Computed values

ZrO2 (Pca2₁) doped with Sn at 6.25% of the cation sublattice, (001) film, -2% biaxial strain, Zr30Sn2O64 SQS cell, homogeneous polarization switching with polar and spacer layers interchanged by r2SCAN+rVV10 -> average anion displacement relative to the cations 0.603 Å, average effective charge carried by an anion during switching -2.03 e
m-hafnium dioxide, complex of tantalum substituting for hafnium and barium substituting for hafnium (TaHf–BaHf), spin-polarized, total moment 1 μB at charge state 0 and 0 μB at charge state -1, not the lowest-energy structure but a metastable one at charge state -1 by HSE06 (remark: one charge is never the lowest (negative U)) -> (0/1−) level relative to the valence band maximum 1.40 eV, (0/1−) level's depth below the conduction band minimum 4.32 eV